First-principles data

Within r²SCAN+rVV10, a surface O atom (bonded to 2 Ga, and to Zn of the adsorbate; 0.3 Å below the adsorbate-free surface's top heavy atom) beside intact adsorbed ZnMe2 on bare a-InGaZnO4 (coverage 0.86 per nm²) (remark: one small patch, and a learned potential made the glass; at best metastable, as a reacted form is lower) is found to have a minimum bond distance r_min(O–Ga) of 1.87 Å, a longest O–Ga bond length of 1.88 Å and an O–Zn bond length to the adsorbate of 2.08 Å.